Simulation summary

Calculations on La2PtPdP2 (#187) with MGGAC yield a DOS within ~0.4 eV of EF of 0.373 states/eV per atom.
With PBEsol, we obtain for HfNbPt2Ge2 (Pmn21) a DOS within ~0.4 eV of EF of 0.476 states/eV per atom and an E_mix (ref. HfPtGe and NbPtGe, both Pnma) of 1.955 meV/atom.
With LDA, we obtain for an antimony-for-tin substitution (Sb_Sn) in Ba3Pt4Sn4 (#217) (25% Sb) a DOS within ~0.4 eV of EF of 0.537 states/eV per atom.
With HSE06, we obtain for a neutral silicon vacancy (Vac_Si) in Ti3VSi2Ge2 (#47) (32-atom cell) a DOS within ~0.4 eV of EF of 0.455 states/eV per atom.
With AM05, we obtain for V4CrRh (#10) a DOS within ~0.4 eV of EF of 0.783 states/eV per atom.
With r2SCAN, we obtain for a neutral germanium vacancy (V_Ge) (site 2 of 4) in La2RhPdGe4 (#6) (32-atom cell) a DOS within ~0.4 eV of EF of 0.474 states/eV per atom.
Calculations on Cd substituting for Ni in BiNiF6 (R-3) (1 in 4) with HSE06 yield a DOS within ~0.4 eV of EF of 0.012 states/eV per atom.
Calculations on VRh3 (Pm-3m) with HSEsol yield a DOS within ~0.4 eV of EF of 0.410 states/eV per atom.